First-principles data

Crystal & Space group & Case & Theory & Remark & Result \\
\hline
IrCo$_5$Al$_2$ & Amm2, no. 38 & Pt replacing Ir ($\mathrm{Pt_{Ir}}$), 1-in-4 replacement & DFT-PBEsol & - & substitution energy -0.41 eV \\
Ta$_2$W & - & slab model of the (110) surface, approx. thickness: 9 Å, orientation: {611} (parent cubic basis) & BEEF-vdW & - & work function 4.06 eV \\
chromium(III) iodide (CrI$_3$) & - & 2D slab & DFT-r2SCAN & - & electron affinity 4.63 eV \\
Li$_2$AgBiCl$_6$ & R3, no. 146 & neutral Cl vacancy ($\mathrm{V_{Cl}}$) (site 1 of 2), 30-site supercell & DFT-HSE06 & - & computed widest gap near the Fermi level 1.685 eV; computed gap between filled and empty levels 1.685 eV; net spin moment of the cell 1 μB; largest spin moment on one atom 0.367 μB \\
Ag2SnS2Se & Cmc21 & (100) surface, 6.1 Å film & r2SCAN+D3(BJ) & - & computed band gap 1.76 eV \\
Cu$_3$AgHg$_2$Si$_2$S$_8$ & P1, no. 1 & - & DFT-PBEsol & - & energy of formation -0.41 eV/atom \\
SrMgCu$_2$ & P6$_3$/mmc, no. 194 & neutral interstitial Cu ($\mathrm{Cu_{i}}$), 32-site supercell, all Δμ = 0 relative to the elemental phases & DFT (LDA) & doubtful: it includes the strain energy of another functional's geometry & defect formation energy 0.74 eV \\
RbCrVCl$_6$ & P312, no. 149 & - & MACE-MPA-0 (machine-learned potential) & - & lowest optical phonon at the zone centre (negative if imaginary) 51.72 cm⁻¹ \\
(100)-oriented ZrMn$_2$B$_2$ surface & I4/mmm, no. 139 & film 8.4 angstroms in thickness & DFT-r2SCAN & - & work function 4.14 eV \\
Ge2Bi2Te5 & P1 & neutral Te vacancy (site 6 of 10), 36-atom cell, from the pure elements & DFT-HSE06 & doubtful: it includes the strain energy of another functional's geometry & defect formation energy 1.33 eV \\
NbMo$_2$SiC$_4$ & P3m1, no. 156 & Ge replacing C ($\mathrm{Ge_{C}}$) (next to 3 Nb and 1 Si), 1-in-16 replacement & OFR2 & - & density of states within about 0.4 eV of the Fermi level 0.516 states/eV per atom \\
Zn$_3$Ta$_2$O$_8$ & C2/c, no. 15 & Sn replacing Ta ($\mathrm{Sn_{Ta}}$), 1-in-4 replacement & DFT-PBEsol & - & net spin moment of the cell 0.999 μB; largest spin moment on one atom 0.194 μB \\
VTeSe$_4$ & C2/m, no. 12 & 2D slab, layer count 3 & DFT (LDA) & - & density of states within about 0.2 eV of the Fermi level 0.504 states/eV per atom; spin polarisation near the Fermi level 86.62 %; largest spin moment on one atom 1.190 μB \\
La$_7$Bi$_3$N$_2$ & I4/mmm, no. 139 & - & DFT-r2SCAN & - & density of states within about 0.4 eV of the Fermi level 0.758 states/eV per atom \\
HfZr$_2$N & R$\bar{3}$m, no. 166 & - & DFT-PBEsol & - & density of states within about 0.2 eV of the Fermi level 1.046 states/eV per atom; mean Fermi velocity 2.874 10⁵ m/s; shear modulus (Hill average) 60.67 GPa; Young's modulus (Hill average) 159.1 GPa; elastic constant C11 284.8 GPa; elastic constant C12 78.16 GPa \\
Cd$_3$HgZn$_2$Te$_6$ & P3m1, no. 156 & neutral Cd vacancy ($\mathrm{V_{Cd}}$) (site 3 of 3), 36-site supercell & DFT-HSE06 & - & computed gap between filled and empty levels 0.000 eV \\
HfSeH$_2$ & R3m, no. 160 & neutral Hf vacancy ($\mathrm{V_{Hf}}$), 32-site supercell & DFT-r2SCAN & doubtful & computed widest gap near the Fermi level 0.605 eV \\
strontium orthostannate (Sr$_2$SnO$_4$) & P4$_2$/ncm, no. 138 & - & DFT-HSE06 & - & energy of formation -2.48 eV/atom \\
MgNi$_2$O$_4$ & C2/m, no. 12 & neutral F interstitial defect ($\mathrm{F_{i}}$), 28-site supercell & PBEsol+DMFT & - & largest lasting moment of a d shell in the paramagnet 1.649 μB; largest instantaneous moment of a d shell 1.755 μB \\
CsK2CoO2 & I4/mmm & - & r2SCAN+rVV10 & - & computed widest gap near the Fermi level 1.168 eV; computed gap between filled and empty levels 1.168 eV \\
Ca6SeTeS4 & C2 & - & DFT-r2SCAN & - & density 3.154 g/cm³; mean distance to the nearest neighbour 2.851 Å; lattice constant a 7.192 Å; lattice constant b 12.45 Å; lattice constant c 7.172 Å; β of the conventional cell 109.4 ° \\
(110)-oriented ScCrO$_4$ surface & I4$_1$/amd, no. 141 & film 4.8 angstroms in thickness & DFT-r2SCAN & - & surface energy 0.78 J/m2 \\
(010)-oriented GaAlPSb surface & Cm, no. 8 & film 10.2 angstroms in thickness & HISS & - & electron affinity 3.77 eV \\
ordered Ir$_3$Sn$_{0.25}$Ge$_{0.75}$ & P$\bar{4}$2m, no. 111 & - & DFT-r2SCAN & - & volume 14.7 Å³/atom \\